Calculated properties

orthorhombic SrSiB₂O₆ (P2₁2₁2₁); r2SCAN; volume 10.6 A^3/atom
cubic FeIr₂Be (211) (Fm3̄m); r2SCAN; surface energy σ 2.96 J m⁻²
monoclinic Fe₅PdSb₄ (112̄) (Cm); r2SCAN; surface energy σ 0.43 J m⁻²
tetragonal LaNbSn₂ (I4/mmm); r2SCAN; ΔH_f -0.42 eV atom⁻¹